{"formula": "rhombohedral Ti₇Nb₃MoB₁₂C₅", "sg": "R3m", "xc": "DFT (r2SCAN)", "density [g/cm³]": 5.71, "energy above competing phases [meV/atom]": 33, "cohesive energy [eV/atom]": 6.98, "states at Fermi level [per eV per atom]": 0.24}
{"formula": "monoclinic Zn₅InGaO₈", "sg": "P2₁/m", "xc": "DFT (r2SCAN)", "density [g/cm³]": 5.99, "energy above competing phases [meV/atom]": 9, "cohesive energy [eV/atom]": 4.11}